zinc-blende gallium arsenide (F4̄3m), Mg incorporated on the Ga sublattice neighboring Se incorporated on the As sublattice, charge state 0; r²SCAN (remark: such values missed their lab check, which had only other elements; one k-point can split like atoms by about 0.3 eV); initial-state Ga 2p binding-energy shift from the perfect crystal (mean over 3 atoms 3.1 Å from the defect's centre): 0.38 eV; initial-state Ga 2p binding-energy shift from the perfect crystal (mean over 2 atoms 5.1 Å from the defect's centre): -0.11 eV
beta-gallium oxide (C2/m), Cl incorporated on the O sublattice neighboring Mg incorporated on the Ga sublattice, charge state 0, Ga site with 6 O neighbours at 1.94–2.07 Å and O site with 3 Ga neighbours at 1.84–1.94 Å; r²SCAN (remark: such values missed their lab check, which had only other elements); initial-state Ga 2p binding-energy shift from the perfect crystal (one atom 2.6 Å from the defect's centre): 0.39 eV; initial-state Ga 2p binding-energy shift from the perfect crystal (one atom 3.0 Å from the defect's centre): 0.79 eV; initial-state Ga 2p binding-energy shift from the perfect crystal (one atom 3.8 Å from the defect's centre, the lower in value of 2 sorts there): -0.23 eV; initial-state Ga 2p binding-energy shift from the perfect crystal (one atom 3.8 Å from the defect's centre, the higher in value of 2 sorts there): -0.15 eV
alpha-gallium nitride, Al incorporated on the Ga sublattice neighboring interstitial Li, charge state +1; r²SCAN (remark: such values missed their lab check, which had only other elements); initial-state Ga 2p binding-energy shift from the perfect crystal (mean over 2 atoms 2.0 Å from the defect's centre, the lower in value of 2 sorts there): 0.63 eV; initial-state Ga 2p binding-energy shift from the perfect crystal (one atom 2.0 Å from the defect's centre, the higher in value of 2 sorts there): 0.70 eV; initial-state Ga 2p binding-energy shift from the perfect crystal (one atom 3.8 Å from the defect's centre, the lower in value of 2 sorts there): 0.59 eV; initial-state Ga 2p binding-energy shift from the perfect crystal (mean over 2 atoms 3.8 Å from the defect's centre, the higher in value of 2 sorts there): 0.66 eV